Ba2ScAuS6 [Fm-3m] | LDA (remark: doubtful: it includes the strain energy of another functional's geometry) | enthalpy of formation: -1.24 eV/atom